Crystal	Space group	Theory	Result
orthorhombic Sr<sub>2</sub>InBi<sub>2</sub>	Cmc2<sub>1</sub>, No. 36	r2SCAN+rVV10	interband ε2 (3 eV) 16; interband ε2 (5 eV) 5.4
hexagonal Sc<sub>2</sub>CAs	P6<sub>3</sub>/mmc, No. 194	r²SCAN	interband ε2 (3 eV) 7.0; interband ε2 (5 eV) 7.6
monoclinic Ba<sub>2</sub>Ir<sub>2</sub>Al<sub>3</sub>	C2/m, No. 12	r²SCAN	interband ε2 (0.5 eV) 55; interband ε2 (0.75 eV) 50; interband ε2 (1 eV) 31; interband ε2 (1.25 eV) 27; interband ε2 (1.5 eV) 19; interband ε2 (2 eV) 12
tetragonal LaScRu	P4/nmm, No. 129	r²SCAN	interband ε2 (3 eV) 18; interband ε2 (5 eV) 9.1
cubic Sr<sub>4</sub>NiSb<sub>3</sub>O<sub>12</sub>	Im-3m, No. 229	r2SCAN+U	interband ε2 (0.5 eV) 1.1; interband ε2 (0.75 eV) 0.75; interband ε2 (1 eV) 0.38; interband ε2 (1.25 eV) 0.31; interband ε2 (1.5 eV) 0.86; interband ε2 (2 eV) 1.3
orthorhombic MnU<sub>2</sub>N<sub>3</sub>	Immm, No. 71	r²SCAN	interband ε2 (0.5 eV) 25; interband ε2 (0.75 eV) 25; interband ε2 (1 eV) 22; interband ε2 (1.25 eV) 17; interband ε2 (1.5 eV) 15; interband ε2 (2 eV) 9.7
orthorhombic HfTaW	Imma, No. 74	r²SCAN	interband ε2 (3 eV) 21; interband ε2 (5 eV) 9.9
Sc3Ni2Ag3	P-62m	r²SCAN	interband ε2 (3 eV) 12; interband ε2 (5 eV) 6.3
Ru3Rh3Pt	P63/m	r²SCAN	interband ε2 (0.5 eV) 237; interband ε2 (0.75 eV) 136; interband ε2 (1 eV) 79; interband ε2 (1.25 eV) 62; interband ε2 (1.5 eV) 53; interband ε2 (2 eV) 46
tetragonal SrAu<sub>6</sub>Ge<sub>4</sub>	I-42m, No. 121	r²SCAN	interband ε2 (0.5 eV) 89; interband ε2 (0.75 eV) 99; interband ε2 (1 eV) 54; interband ε2 (1.25 eV) 38; interband ε2 (1.5 eV) 28; interband ε2 (2 eV) 19
cubic ScHfCu<sub>2</sub>	Fm-3m, No. 225	r²SCAN	interband ε2 (0.5 eV) 72; interband ε2 (0.75 eV) 37; interband ε2 (1 eV) 23; interband ε2 (1.25 eV) 16; interband ε2 (1.5 eV) 15; interband ε2 (2 eV) 9.4
tetragonal SmAsSe	P4/nmm, No. 129	r²SCAN	interband ε2 (3 eV) 3.9; interband ε2 (5 eV) 9.6
AuCu3-type YbIn<sub>3</sub>	-	r²SCAN	interband ε2 (0.5 eV) 75; interband ε2 (0.75 eV) 106; interband ε2 (1 eV) 74; interband ε2 (1.25 eV) 58; interband ε2 (1.5 eV) 55; interband ε2 (2 eV) 22
tetragonal ZrTiIr<sub>2</sub>	P4/mmm, No. 123	r²SCAN	interband ε2 (0.5 eV) 16; interband ε2 (0.75 eV) 20; interband ε2 (1 eV) 21; interband ε2 (1.25 eV) 24; interband ε2 (1.5 eV) 27; interband ε2 (2 eV) 29
orthorhombic RuIrGe<sub>2</sub>	Pmc2<sub>1</sub>, No. 26	r²SCAN	interband ε2 (0.5 eV) 7.9; interband ε2 (0.75 eV) 17; interband ε2 (1 eV) 22; interband ε2 (1.25 eV) 18; interband ε2 (1.5 eV) 14; interband ε2 (2 eV) 15
rhombohedral Mg<sub>4</sub>Pd<sub>3</sub>Pt	R-3m, No. 166	r²SCAN	interband ε2 (3 eV) 8.2; interband ε2 (5 eV) 4.2
orthorhombic TaIr<sub>2</sub>Ge<sub>2</sub>	Pnnm, No. 58	r²SCAN	interband ε2 (3 eV) 21; interband ε2 (5 eV) 16
tetragonal W<sub>2</sub>Al<sub>5</sub>	P4/mbm, No. 127	r²SCAN	interband ε2 (0.5 eV) 65; interband ε2 (0.75 eV) 60; interband ε2 (1 eV) 37; interband ε2 (1.25 eV) 36; interband ε2 (1.5 eV) 28; interband ε2 (2 eV) 20
cubic Sr<sub>3</sub>Pd<sub>4</sub>In<sub>4</sub>	I-43m, No. 217	r²SCAN	interband ε2 (3 eV) 6.9; interband ε2 (5 eV) 4.1
tetragonal CoCuGe	P4/nmm, No. 129	r²SCAN	interband ε2 (0.5 eV) 18; interband ε2 (0.75 eV) 27; interband ε2 (1 eV) 72; interband ε2 (1.25 eV) 45; interband ε2 (1.5 eV) 30; interband ε2 (2 eV) 22
MgRh4CuGa2	P4/mmm	r²SCAN	interband ε2 (3 eV) 12; interband ε2 (5 eV) 4.8
monoclinic Sc<sub>6</sub>Ge<sub>2</sub>P<sub>3</sub>Se	C2/m, No. 12	r²SCAN	interband ε2 (3 eV) 13; interband ε2 (5 eV) 8.0
tetragonal Sc<sub>5</sub>Mg<sub>2</sub>Hf	I4/mmm, No. 139	r²SCAN	interband ε2 (0.5 eV) 68; interband ε2 (0.75 eV) 53; interband ε2 (1 eV) 38; interband ε2 (1.25 eV) 26; interband ε2 (1.5 eV) 16; interband ε2 (2 eV) 20
Ba3Zn2In3	C2/m	r²SCAN	interband ε2 (0.5 eV) 60; interband ε2 (0.75 eV) 39; interband ε2 (1 eV) 29; interband ε2 (1.25 eV) 26; interband ε2 (1.5 eV) 22; interband ε2 (2 eV) 13